First-principles data

formula  system  functional  remark  result
CH2CH2OH adsorbed on Cu(111)  -  rev-vdW-DF2  -  closest C(ads)–Cu(surf) contact 2.02 Å; closest O(ads)–Cu(surf) contact 2.14 Å; length of the longest C-H bond within the adsorbed species 1.11 Å; adsorbate C–C bond length 1.50 Å; C–O bond length in the adsorbate 1.46 Å; O–H bond length in the adsorbate 0.98 Å
interstitial F in amorphous Ga-Zn oxide (Ga:Zn = 5:1)  at a site where it rests at charge -1 as a fluoride ion, with F bonded to Ga at 2.08 Å, Ga at 2.13 Å, Fermi level at the conduction band minimum, against ½F2  DFT-HSE06  a learned potential made the glass; not checked against measurements; one site in one model  E_form, charge state -1 -3.92 eV